Simulation summary

| crystal | case | method | remark | energy of the transition state less that on the clean surface, both relative to the gas [eV] |
|---|---|---|---|---|
| reaction N2H4* → 2 NH2* on Mo(321) precovered with 1.2 PhEt per nm² | 1.67 nm² cell, PhEt: ethylbenzene | r²SCAN+rVV10//rev-vdW-DF2 | the same calculation in rev-vdW-DF2 missed its lab check on clean surfaces' barriers; the clean surface's cell may differ in width | 0.20 |
| reaction Ru(Me-amd)2(CO)2* → Ru(Me-amd)(CO)2* + Me-amd* on Ru(10-15) precovered with 11.8 H per nm² | 1.69 nm² cell, Me-amd: N,N'-dimethylacetamidinate | optB88-vdW//rev-vdW-DF2 | the same calculation in rev-vdW-DF2 missed its lab check on clean surfaces' barriers; the barrier may be far too high, as the path may not begin at the reactant's lowest pose; the saddle has no imaginary mode on a rigid slab; it binds differently on the clean surface | 2.09 |